wolframite InO4Ta (space group P2/c, monoclinic), (11-1) surface / r²SCAN / surface energy γ: 1.07 J m-2
MgIn2GeN4 (space group I-42m), (110) surface / r²SCAN / surface energy γ: 1.71 J m-2